DFT results

When the In-Sb bond-breaking step in wet etching of InSb (modeled by the In(OH)$_2$(H$_2$O)-SbH$_2$ cluster) by liquid water (3 further explicit waters, in pure water, hydrolysis) is calculated with PBE0-D3(BJ)/SMD//B3LYP-D4 (remark: this method missed its lab check; the change with temperature is unreliable; the metal has fewer neighbors than in many solids, so may react far more easily than its film; the metal may hold too few waters; ωB97M-V's barriers on metals are below measured ones), the log10 of the Eyring rate per bond in s⁻¹ (80 °C, in pure water) is -5.4 and the log10 of the Eyring rate per bond in s⁻¹ (160 °C, in pure water) is -3.4. We ran r2SCAN+rVV10//rev-vdW-DF2 on N2O adsorbed on Pt(111) (remark: the same calculation in rev-vdW-DF2 missed its lab check on binding energies) and found that its harmonic free energy of adsorption at 10 Pa (200 °C) is 0.73 eV, its harmonic free energy of adsorption at 10 Pa (300 °C) is 0.94 eV and its harmonic free energy of adsorption at 10 Pa (400 °C) is 1.14 eV. When the splitting of Al(C$_2$H$_5$)(CH$_3$O)* into Al(C$_2$H$_5$)* and CH$_3$O* on the Al$_3$Ta(110) surface with aluminum as the outermost layer is calculated with r2SCAN+rVV10//rev-vdW-DF2 (remark: this method puts whole depositions too far uphill), the reaction energy (each species adsorbed separately) is 0.69 eV. When the gas-phase reaction Al(CH3CH(CH3)O)I2 → Al(CH3)I2 + CH3CHO is calculated with ωB97M(2)//PBE0-D3(BJ) (remark: not checked against measurements), the reaction enthalpy at 298 K is 162.0 kJ/mol.